Calculated properties

gaseous SiHNH
functional: ωB97M-V//ωB97X-D3(BJ)
remark: not checked against measurements
adiabatic ionization energy (rearranged cation): 5.77 eV

wurtzite-structure ZnO with 50% of its cation sites occupied by Mg, (0001) film, equibiaxial strain -2%, one SQS realization (Zn₂₄Mg₂₄O₄₈), lowest unconstrained path found for polarization switching in 48 f.u.
functional: r2SCAN+rVV10
remark: not checked against measurements
ferroelectric switching barrier: 65.5 meV per formula unit

Hf₀.₅Zr₀.₅O₂ (Pca2₁), (001) layer strained biaxially by -3%, random alloy modelled by a single Hf₁₆Zr₁₆O₆₄ SQS, no domain walls, long axis as 1 and polarization direction as 3, fluorite taken as the nonpolar reference
functional: DFT-LDA
remark: not checked against measurements
elastic stiffness constant C11: 503 GPa
elastic stiffness constant C22: 410 GPa
elastic stiffness constant C33: 442 GPa
elastic stiffness constant C23: 170 GPa
elastic stiffness constant C13: 168 GPa
elastic stiffness constant C12: 240 GPa

amorphous InGaZnO4 of low density (4.75 g/cm³), O atom (neighbours Ga at 1.83 Å (which has 4 O), Ga at 1.87 Å (4 O), Zn at 2.02 Å (4 O); 2.53 Å from the defect) at an O vacancy holding one H (charge -1; as H on metal; the missing O was bonded to 2 In and 1 Zn; nearest metals In at 2.1 Å, In at 2.1 Å, Zn at 2.2 Å, Zn at 2.7 Å and Zn at 3.6 Å)
functional: r2SCAN ΔSCF
remark: not checked against measurements; a learned potential made the glass; metals trap two of the electrons, and in HSE06 such forms are almost never as stable as charge +1; without the cell's charged background, about 0.2 eV higher per unit of positive charge
core-electron binding energy shift ΔCEBE of O 1s from the O mean in the defect-free film: -0.08 eV

the transition state of the gas-phase protolysis WH2Cp2 + CH3OH → WH(CH3O)Cp2 + H2, singlet path
functional: ωB97X-D3(BJ)
length of the breaking W–H bond: 2.39 Å
Mayer bond order of the breaking W–H bond: 0.38
length of the breaking H–O bond: 1.22 Å
Mayer bond order of the breaking H–O bond: 0.38
interatomic distance R(W-O) of the incipient bond: 2.58 Å
Mayer bond order of the forming W-O bond: 0.32

W replacing Ga, with added H, close to the interface of the a-SiO₂/a-InGaZnO₄ heterostructure, model no. 2, in the amorphous InGaZnO₄, 6.8 Å away from interface 1
functional: HISS
remark: one site in one model; includes a wider rearrangement of the stack; an unsure charge correction; not checked against measurements
passivation reaction energy referenced to H₂ molecules, with the Fermi level at mid-gap of amorphous InGaZnO₄ (negative = exothermic): -2.47 eV

adsorbed CH₃C(CH₃)O on Rh(111)
functional: rev-vdW-DF2
ΔE_ZPE upon adsorption: 0.01 eV
net charge of the adsorbed species by Bader analysis: -0.39 e
adsorption-induced work function change at a coverage of one adsorbate per 1.01 nm²: -0.57 eV
highest adsorbate normal-mode frequency (harmonic approximation): 3023 cm^-1

gas-phase dissociation GaMeI2⁻ → GaMeI + I⁻
functional: ωB97M-V//ωB97X-D3(BJ)
remark: not checked against measurements
0 K dissociation energy: 1.53 eV

gas-phase dissociation InHMe2 → InMe2 + H
functional: PBE0-D3(BJ)//ωB97X-D3(BJ)
remark: not checked against measurements
bond dissociation energy D_0: 2.88 eV

vacancy-compensated Be-doped Pca2₁ Hf₀.₅Zr₀.₅O₂, Be on 3.12% of cation sites and vacancies on 1.56% of O sites, (001) layer strained biaxially by -2%, random alloy modelled by a single Zr₁₆Hf₁₅BeO₆₃ SQS, no domain walls, long axis as 1 and polarization direction as 3, fluorite taken as the nonpolar reference
functional: r2SCAN+rVV10
remark: not checked against measurements
elastic stiffness constant C11: 424 GPa
elastic stiffness constant C22: 386 GPa
elastic stiffness constant C33: 401 GPa
elastic stiffness constant C23: 137 GPa
elastic stiffness constant C13: 127 GPa
elastic stiffness constant C12: 183 GPa

bare Cu(111) surface, H2O adsorbed on a full inhibitor layer of hexafluoroacetylacetone (enol) (bound by Hhfac → C5HO2F6* + ½ H2; 2.7 per nm²), 1.48 nm² supercell, gas pressure 10 Pa
functional: transition-state theory on rev-vdW-DF2//r2SCAN+rVV10
remark: r2SCAN+rVV10 missed its lab check on layers' densities and losses; includes a rearrangement of the surface
log10 of the equilibrium site occupancy (fraction of sites) by the intact molecule at 250 °C, neglecting reactions: -8.6

C (carbon) (space group Fd3̄m, #227), Pt on a lattice site, q = +1, S = 1/2, no scattering by free electrons or holes
functional: r2SCAN + T-matrix and Boltzmann transport
remark: this method missed its lab check on dopants that give free carriers; leaves out scattering by the defect's spin or reorientation; rough, as it's largely extrapolated to long waves; rough, as its electronic state depends on the k-points; the force constants are rough
κph (T = 300 K, n_def = 1 × 10²¹ cm⁻³): 65.6 W m-1 K-1

monoclinic ZrO2 (space group P21/c), Ge on Zr's site next to N on O's site, charge +3, at a 3-fold site of O, C1 symmetry, local vibrational mode: the only one
functional: r2SCAN meta-GGA
proportion of the vibrational mode's kinetic energy localised on the nitrogen of the defect: 0.55
mode kinetic energy fraction on O at 1.40 Å from the defect's N: 0.31
mode kinetic energy fraction on O at 1.44 Å from the defect's N: 0.12

elementary step CpH* → (Cp)* + H* over Ru(101̄5)
functional: RPBE//rev-vdW-DF2
energy barrier for the surface reaction from the adsorbed initial state: 0.61 eV
TS energy vs. gas-phase reactant: -1.01 eV

antipolar orthorhombic Pbca HfO₂ with an uncompensated oxygen-vacancy concentration of 6.25% of O sites, Hf₃₂O₆₀ supercell, zero stress
functional: DFT-LDA
remark: not checked against measurements
smallest pseudocubic lattice constant: 4.940 Å
length of the middle pseudocubic axis: 4.954 Å
pseudocubic long-axis length: 5.184 Å

adsorbate-free Ge(100) with buckled Ge-Ge dimers in a p(2×2) arrangement, surface Ge atom (bonded to 2 Ge, and to 2 O of the adsorbate; 0.7 Å below the adsorbate-free surface's top heavy atom; one of 2 alike) beside reacted O2 (split into 2 × O (on Ge)), coverage = 0.78/nm2
functional: PBEsol ΔSCF on r2SCAN+rVV10 geometries
remark: a 3p hole stands in for the 3d one; other products may be lower
Ge 3d5/2 BE (vs. E_vac of the adsorbate-free surface, one-point calibration to experiment): 34.55 eV
germanium 3d5/2 core-electron binding energy shift (ΔCEBE) from the same level in the substrate: 0.73 eV

Gd-doped anatase TiO₂ with 2 Gd substituting for Ti and 1 oxygen vacancy per 8 formula units, lowest-energy configuration found, relaxed to zero stress, space group P1, parent anatase axes with a ≤ b, single domain at 0 K and constant strain
functional: DFT (PBEsol)
remark: the same calculation in r2SCAN+rVV10 missed its lab check; the anatase cell is probably only metastable; the anatase cell is partly reconstructed
smallest principal value of the zero-frequency dielectric tensor: 18.1
middle principal value of the diagonalised static permittivity tensor: 22.5
largest principal static dielectric constant: 26.8

gaseous NbO(OH)2, name: dihydroxooxoniobium
functional: PBE0-D3(BJ)//ωB97X-D3(BJ)
remark: not checked against measurements
IP_vert: 7.99 eV
IP_ad: 7.62 eV
electron affinity at the fixed neutral geometry: 0.68 eV
adiabatic electron affinity: 0.83 eV
anion vertical detachment energy: 0.92 eV

Ti(OiPr)4 adsorbed on bare monoclinic HfO2(-111), not dissociated, surface concentration 0.57E14 cm-2
functional: r2SCAN+rVV10
shortest adsorbate–surface O–Hf distance: 2.23 Å
shortest adsorbate–surface Ti–O distance: 1.97 Å
maximum change in Ti–O bond length upon adsorption: 0.151 Å
maximum change in C–O bond length upon adsorption: 0.038 Å

reaction N₂H₄* + Br* → NH₂NH* + HBr* on Mo(110) precovered with 5.3 Br per nm², lateral cell area: 1.12 nm²
functional: harmonic transition-state theory on optB88-vdW//rev-vdW-DF2
remark: the same calculation in rev-vdW-DF2 missed its lab check on clean surfaces' barriers; the layer rearranges into a higher form than its reference, and a lower one may exist; a lower minimum lies just before the saddle
log10(kf/s⁻¹) at 200 °C, per site at unit coverages: -4.0
log10(kf/s⁻¹) at 300 °C, per site at unit coverages: -1.0
log10(kf/s⁻¹) at 400 °C, per site at unit coverages: 1.1

2H-WSe2 (space group P63/mmc), Pb on W's site
functional: G0W0@r2SCAN + r2SCAN+rVV10 relaxation energies
remark: spin-orbit coupling matters here, and is left out; not converged with the cell's size; not checked against measurements
ε(−/2−) − Ev: 1.13 eV

RhH adsorbate on Si-terminated RhSi(011) with the MnP structure (lattice axes b < a < c)
functional: optB88-vdW//rev-vdW-DF2
remark: the same calculation in rev-vdW-DF2 missed its lab check
ΔE_form with Rh(s) and H₂(g) as reference states: 0.24 eV

beta-trisilicon tetranitride (space group P6₃/m, #176), substitutional Ge on the Si site, q = 0
functional: r2SCAN meta-GGA
remark: such values missed their lab check; the frozen core may make Si's shifts 10 to 20% too large
initial-state contribution to the Si 2p XPS binding-energy shift from the pristine crystal, averaged over 2 atoms 2.9 Å from the defect centre: -0.05 eV
initial-state contribution to the Si 2p XPS binding-energy shift from the pristine crystal, averaged over 2 atoms 3.0 Å from the defect centre: -0.04 eV
initial-state contribution to the Si 2p XPS binding-energy shift from the pristine crystal, averaged over 4 atoms 3.1 Å from the defect centre: -0.04 eV

a-In–Ga–Zn–O with cation ratio In:Ga:Zn = 2:1:1, In atom (bonded to 5 O; 3.67 Å from the defect) at interstitial H (charge -1; as H on metal; nearest metals Zn at 1.5 Å, Ga at 2.1 Å, In at 2.6 Å, In at 3.2 Å and Ga at 3.5 Å)
functional: r2SCAN meta-GGA
remark: such values missed their lab check, which had only other elements; a learned potential made the glass; usually not the lowest form at this charge; the sign means little, as η is near 1
¹¹⁵In quadrupole coupling C_Q (eQV_zz/h): 164 MHz
asymmetry ηQ of the quadrupole coupling tensor: 0.98

Cl-terminated Si(001)-(2×1) under +1.5% biaxial strain, reaction H2(g) + Cl* → H* + HCl(g) (exchange with a surface group; the two bonds swap partners) at a surface Si atom, lateral cell area of 2.44 nm²
functional: RPBE//r2SCAN+rVV10
remark: not checked against measurements
Ea (relative to the adsorbed state): 2.27 eV
relative energy of the transition state (zero = separated reactants): 2.28 eV
energy barrier of the reverse surface reaction, from adsorbed products: 1.72 eV

reaction Cu(hfac)(vtms)* → Cu(vtms)* + hfac* on Al-terminated θ-CuAl2(001) precovered with 5.5 CH3 per nm², 1.83 nm² cell, hfac: hexafluoroacetylacetonate, vtms: vinyltrimethylsilane, SiC5H12
functional: harmonic transition-state theory on r2SCAN+rVV10//rev-vdW-DF2
remark: the same calculation in rev-vdW-DF2 missed its lab check on clean surfaces' barriers; the surface itself rearranges; the layer rearranges into a higher form than its reference, and a lower one may exist; it may split as it lands; may be too fast, as any rise to the separated fragments isn't counted
log10(kf/s⁻¹) at 200 °C: 11.2
log10(kf/s⁻¹) at 300 °C: 11.5
log10(kf/s⁻¹) at 400 °C: 11.8

an isolated pair of neutral La and W atoms, lowest electronic state found, head-on collision, by centre-of-mass energy
functional: scalar-relativistic CCSD(T)
remark: not checked against measurements
turning-point distance for a collision energy of 1000 eV: 0.759 Å

5-coordinated surface site of GaF₃ (011̄2), ligand transfer F* + BCl3 → Cl* + BFCl2, which hands Cl to a top Ga atom (originally bonded to 5 F), A = 2.01 nm² per surface cell
functional: RPBE//r2SCAN+rVV10
remark: not checked against measurements
adsorption energy before reaction (negative if bound): 0.14 eV
ΔE_rxn (separated reactants → adsorbed products, before desorption): 0.25 eV

SiHCl3 adsorbed on Co/Si-terminated CoSi2(110)
functional: rev-vdW-DF2
remark: some starts fell apart, so it may be short-lived
ΔE_ZPE upon adsorption: 0.01 eV
net charge of the adsorbed species by Bader analysis: -0.02 e
adsorption-induced work function change at a coverage of one adsorbate per 1.21 nm²: -0.21 eV
highest adsorbate normal-mode frequency (harmonic approximation): 2219 cm^-1

amorphous Ga₂O₃, O atom (bonded to 3 Ga; 3.39 Å from the defect) at interstitial H (charge -1; as a hydroxyl; nearest metals Ga at 2.4 Å, Ga at 2.5 Å, Ga at 2.5 Å, Ga at 2.6 Å and Ga at 2.7 Å)
functional: r2SCAN meta-GGA
remark: such values missed their lab check; a learned potential made the glass; metals trap two of the electrons, and in HSE06 such forms are almost never as stable as charge +1; includes a lasting rearrangement of the glass
C_Q(¹⁷O): 4.73 MHz
asymmetry ηQ of the quadrupole coupling tensor: 0.39

4H-SiC (space group P63mc), N on C's site next to a vacancy of Si, in its lowest form at each charge
functional: r2SCAN meta-GGA
remark: not checked against measurements
relaxation volume for q = -2, EF at the VBM: 0.9 Å³
Ω_rel for q = -2 with EF at the conduction-band minimum: 0.2 Å³
biaxial strain coefficient of the formation energy ((001) plane, tensile strain positive) in charge state -2, Fermi energy at the valence-band maximum: 36 meV/%
strain sensitivity of the defect formation energy under [100] uniaxial tensile stress, signed minimum over orientations (q = -2, Fermi level at VBM): -17 meV/%
strain coefficient of the formation energy (tension positive) for uniaxial loading along [100] with free lateral relaxation, most positive over orientations, charge -2, Fermi level at EV: 64 meV/%

gas-phase reaction Si(CH3)3(NHSi(CH3)3) + cyclo[CH2SiH2CH2SiH2] → Si(CH3)3(CH2SiH2CH2SiH2NHSi(CH3)3), second reactant: a molecular model of a carbosilane ring of two Si; surface modeled: a low-k organosilicate
functional: transition-state theory with Eckart tunneling on ωB97M-V//ωB97X-D3(BJ)
remark: not checked against measurements
log₁₀ reaction probability per collision (100 °C, high-pressure limit): -30.2
log₁₀ reaction probability per collision (200 °C, high-pressure limit): -25.5
log₁₀ reaction probability per collision (300 °C, high-pressure limit): -22.4
log₁₀ reaction probability per collision (400 °C, high-pressure limit): -20.2